{"formula": "clean Si(001)-(2×1) apart from the reaction site", "case": "reaction SiHCl* → Si* + HCl(g) (elimination from an adsorbed fragment; the group's Cl leaves with one of its own H atoms) bridging the two atoms of one dimer (Si and Si), 2.36 nm² surface cell", "xc": "RPBE//r2SCAN+rVV10", "remark": "not checked against measurements; its electronic state is in doubt; the path was followed in a higher electronic state; the products lie above the transition state; the saddle covers only part of the step", "activation barrier [eV]": 0.89}
{"formula": "amorphous SiO2 with 4.1×10¹⁴ OH/cm²", "case": "reaction O-H* + Si2H6 → O-SiH3* + SiH4, 1.45 nm² supercell", "xc": "r2SCAN+rVV10", "remark": "this method missed its lab check on barriers; a higher saddle may lie on the way; an unconfirmed saddle; one patch of a glass that a learned potential made; the slab has a lower form", "ΔE‡ (from the adsorbed state) [eV]": 1.84, "saddle-point energy relative to the isolated reactants [eV]": 1.33}